Ti₆C₅ in C2/m, monoclinic by r2SCAN → modulus of elasticity in shear 173 GPa, E 408 GPa
In₄Se₅S in C2/m, monoclinic by r2SCAN+rVV10 → calculated density 5.88 g cm⁻³, cohesive energy 3.35 eV atom⁻¹
Ag₅AuAl₄Si₄O₁₈ in I4₁/amd, tetragonal by r2SCAN → calculated density 3.65 g cm⁻³, cohesive energy 5.22 eV atom⁻¹
HfNiGe in F4̄3m, cubic by r2SCAN+rVV10 → calculated density 10.59 g cm⁻³, decomposition energy (negative if stable) -94 meV per atom, cohesive energy 6.06 eV atom⁻¹